Computed values

Crystal & Case & Method & Remark & Result \\
\hline
an extra Ru atom in amorphous WO3 & mean over cells' lowest sites & DD-PBE0 on r²SCAN geometries & not checked against measurements; a learned potential made the glass; charge or spin leaves the guest in some cells; an electronic state is unsure; this method may prefer other sites & (2+/1+) level relative to the valence band maximum 3.96 eV; (1+/0) level relative to the valence band maximum 4.57 eV \\
elementary step CH3C(CH2)OH* + * → CH3C(CH)OH* + H* on NiAl(100) with Al termination & - & r²SCAN+rVV10//rev-vdW-DF2 & not checked against measurements & ΔE of reaction with adsorbates at infinite separation 0.46 eV \\